According to HSE06, a complex of a Sc-on-Si substitution and an Al-on-Si substitution in 4H-SiC (space group P6_3mc, No. 186) (ground-state structure at each charge state q) (remark: the pair may not be bound; not checked against measurements) has a ΔV_rel (q = -2, E_F = E_V) of 13.9 Å^3, an Ω_rel for q = -2 with E_F at the conduction-band minimum of 13.1 Å^3, a biaxial strain coefficient of the formation energy ((001) plane, tensile strain positive) in charge state -2, Fermi energy at the valence-band maximum of -355 meV/%, a strain derivative of the defect formation energy for uniaxial stress along [100] (tensile strain positive), charge state -2, E_F at the VBM, minimum over defect orientations of -142 meV/% and a maximum strain derivative of the defect formation energy over orientations, uniaxial tension along [100], charge state -2, Fermi level at the VBM of -140 meV/%.
At the r²SCAN level, a complex of a N-on-O substitution and a Mg-on-Al substitution in θ-Al2O3 (ground-state structure at each charge state q) (remark: the pair may not be bound; not checked against measurements) shows a ΔV_rel (q = -1, E_F = E_V) of 7.8 Å^3 and an Ω_rel for q = -1 with E_F at the conduction-band minimum of 0.6 Å^3.
At the HSE06 level, a complex of a W-on-Hf substitution and a Sn-on-Hf substitution in monoclinic HfO2 (space group P2_1/c, No. 14) (ground-state structure at each charge state q) (remark: not checked against measurements) shows a ΔV_rel (q = +1, E_F = E_V) of -3.8 Å^3 and an Ω_rel for q = +1 with E_F at the conduction-band minimum of -3.8 Å^3.
According to HSE06, a complex of an Y-on-Zr substitution and a Ge-on-Zr substitution in monoclinic ZrO2 (ground-state structure at each charge state q) (remark: the pair may not be bound; not checked against measurements) has a ΔV_rel (q = -3, E_F = E_V) of 15.5 Å^3, an Ω_rel for q = -3 with E_F at the conduction-band minimum of 17.2 Å^3, a biaxial strain coefficient of the formation energy ((001) plane, tensile strain positive) in charge state -3, Fermi energy at the valence-band maximum of -360 meV/% and a strain derivative of the defect formation energy under uniaxial tension along [100], charge state -3, Fermi level at the VBM of -197 meV/%.
At the HSE06 level, a complex of a C-on-P substitution and a C-on-P substitution in zinc-blende InP (space group F-43m, No. 216) (ground-state structure at each charge state q) (remark: the pair may not be bound) shows a ΔV_rel (q = -2, E_F = E_V) of -43.4 Å^3, an Ω_rel for q = -2 with E_F at the conduction-band minimum of -71.8 Å^3, a minimum dE_f/dε over defect orientations for biaxial tensile strain in the (001) plane, q = -2, E_F at the VBM of 169 meV/%, a maximum dE_f/dε over defect orientations for biaxial tensile strain in the (001) plane, q = -2, E_F at the VBM of 185 meV/%, a strain derivative of the defect formation energy for uniaxial stress along [110] (tensile strain positive), charge state -2, E_F at the VBM, minimum over defect orientations of 83 meV/% and a maximum strain derivative of the defect formation energy over orientations, uniaxial tension along [110], charge state -2, Fermi level at the VBM of 100 meV/%.
According to r²SCAN, a complex of interstitial Be and a Fe-on-Ga substitution in wurtzite GaN (ground-state structure at each charge state q) (remark: not checked against measurements) has a defect relaxation volume for q = 0 of 10.5 Å^3, a biaxial strain coefficient of the formation energy, (001) plane, tensile strain positive, charge state q = 0 of -202 meV/%, a dE_f/dε for uniaxial stress ∥ [100] (ε > 0 in tension, q = 0, min. over orientations) of -68 meV/% and a strain derivative of the defect formation energy for uniaxial stress along [100] (tensile strain positive), charge state 0, maximum over defect orientations of -68 meV/%.
According to HSE06, a complex of interstitial H and an Al-on-Si substitution in HfSiO4 (space group I4_1/amd, No. 141) (ground-state structure at each charge state q) (remark: the pair may not be bound; not checked against measurements) has a ΔV_rel (q = -2, E_F = E_V) of 9.1 Å^3, an Ω_rel for q = -2 with E_F at the conduction-band minimum of 1.2 Å^3, a biaxial strain coefficient of the formation energy ((001) plane, tensile strain positive) in charge state -2, Fermi energy at the valence-band maximum of -34 meV/%, a strain derivative of the defect formation energy for uniaxial stress along [100] (tensile strain positive), charge state -2, E_F at the VBM, minimum over defect orientations of -29 meV/% and a maximum strain derivative of the defect formation energy over orientations, uniaxial tension along [100], charge state -2, Fermi level at the VBM of -4 meV/%.